First-principles data

1. Cu₂MnSnSe₃S [Cm]: r²SCAN m*_DOS (electrons) 0.12 mₑ, effective density of states for electrons at room temperature 1.1e+18 cm^-3, gap to the next-higher conduction band in the same spin channel 1.18 eV, effective mass of a hole (m*_h) 1.1 mₑ, density of states effective mass of holes 1.7 mₑ, N_V (300 K) 5.6e+19 cm^-3
2. NaNiPaSe3 [Cmcm]: r²SCAN m*_DOS (electrons) 26 mₑ, effective density of states for electrons at room temperature 3.4e+21 cm^-3, energy separation between the two lowest conduction bands 0.00 eV, effective mass of a hole (m*_h) 2.7 mₑ, density of states effective mass of holes 7.1 mₑ, N_V (300 K) 4.7e+20 cm^-3
3. Ba2ReH7 [Fmm2]: r²SCAN m*_DOS (electrons) 1.3 mₑ, effective density of states for electrons at room temperature 3.7e+19 cm^-3, energy separation between the two lowest conduction bands 0.16 eV, effective mass of a hole (m*_h) 3.6 mₑ, density of states effective mass of holes 5.4 mₑ, N_V (300 K) 3.1e+20 cm^-3
4. monoclinic InPO₄·2H₂O: r²SCAN m*_DOS (electrons) 0.51 mₑ, effective density of states for electrons at room temperature 9e+18 cm^-3, energy separation between the two lowest conduction bands 1.17 eV, effective mass of a hole (m*_h) 15 mₑ, density of states effective mass of holes 12 mₑ, N_V (300 K) 1.1e+21 cm^-3
5. Tl₃Ca₂USe₆ [C2/m]: r²SCAN+rVV10 m*_DOS (electrons) 7.1 mₑ, effective density of states for electrons at room temperature 4.7e+20 cm^-3, gap to the next-higher conduction band in the same spin channel 0.00 eV, effective mass of a hole (m*_h) 0.94 mₑ, density of states effective mass of holes 1.2 mₑ, N_V (300 K) 3.3e+19 cm^-3
6. Ag₂HgGeS₄ [Pc]: r²SCAN m*_DOS (electrons) 0.14 mₑ, effective density of states for electrons at room temperature 1.3e+18 cm^-3, energy separation between the two lowest conduction bands 1.25 eV, effective mass of a hole (m*_h) 1.2 mₑ, density of states effective mass of holes 1.3 mₑ, N_V (300 K) 3.9e+19 cm^-3
7. LaBiO₂Cl₂ [P4mm]: r²SCAN m*_DOS (electrons) 0.34 mₑ, effective density of states for electrons at room temperature 5.1e+18 cm^-3, energy separation between the two lowest conduction bands 1.33 eV, effective mass of a hole (m*_h) 1.9 mₑ, density of states effective mass of holes 4.5 mₑ, N_V (300 K) 2.4e+20 cm^-3
8. Y₂ScAlO₆ [P2₁/c]: r²SCAN m*_DOS (electrons) 1.5 mₑ, effective density of states for electrons at room temperature 4.5e+19 cm^-3, energy separation between the two lowest conduction bands 0.26 eV, effective mass of a hole (m*_h) 1.9 mₑ, density of states effective mass of holes 2.3 mₑ, N_V (300 K) 8.6e+19 cm^-3
9. SrMn₂O₄ [Pmmn]: r²SCAN+U m*_DOS (electrons) 8.7 mₑ, effective density of states for electrons at room temperature 6.5e+20 cm^-3, gap to the next-higher conduction band in the same spin channel 0.00 eV, effective mass of a hole (m*_h) 8.3 mₑ, density of states effective mass of holes 11 mₑ, N_V (300 K) 8.7e+20 cm^-3
10. FrHgF₃ [Pm3̄m]: r²SCAN m*_DOS (electrons) 0.33 mₑ, effective density of states for electrons at room temperature 4.7e+18 cm^-3, effective mass of a hole (m*_h) 0.92 mₑ, density of states effective mass of holes 6.2 mₑ, N_V (300 K) 3.9e+20 cm^-3, splitting of the top two valence bands 0.00 eV
11. YVNi₂Sn₂ [Pmn2₁]: r²SCAN m*_DOS (electrons) 2.3 mₑ, effective density of states for electrons at room temperature 8.6e+19 cm^-3, energy separation between the two lowest conduction bands 0.00 eV, effective mass of a hole (m*_h) 1.5 mₑ, density of states effective mass of holes 2.4 mₑ, N_V (300 K) 9.1e+19 cm^-3
12. Cs₂CeO₃ [Cmc2₁]: r²SCAN m*_DOS (electrons) 43 mₑ, effective density of states for electrons at room temperature 7.2e+21 cm^-3, energy separation between the two lowest conduction bands 0.00 eV, effective mass of a hole (m*_h) 6.1 mₑ, density of states effective mass of holes 12 mₑ, N_V (300 K) 1.1e+21 cm^-3